First-principles data

r2SCAN+rVV10 predicts that CaYAsSe (space group R3m, No. 160) has a Bader volume averaged over Ca sites of 13.9 Å³, a Bader volume averaged over Y sites of 15.6 Å³, a Bader volume averaged over As sites of 36.3 Å³ and a Bader volume averaged over Se sites of 35.7 Å³. DFT (r2SCAN) predicts that Ba4N12Te (space group R-3, No. 148) (remark: metallic, and in good metals electrons carry most of the heat) has a Pugh's ductility index (B/G) of 1.67, a longitudinal wave velocity of 3.70 km/s, a S-wave velocity VS of 2.14 km/s, a mean sound speed of 2.37 km/s, a T_Debye of 260 K and a minimum lattice contribution to the thermal conductivity of 0.60 W/(m K). r2SCAN+U predicts that RbFeIrO6 (space group C2, No. 5) has a volume of 15.9 Å³/atom. DFT (r2SCAN) predicts that Ti3Ir2Zn (space group P4/mmm, No. 123) has a distance between the nearest titanium and iridium atoms of 2.67 Å and a distance between the nearest titanium and zinc atoms of 2.71 Å.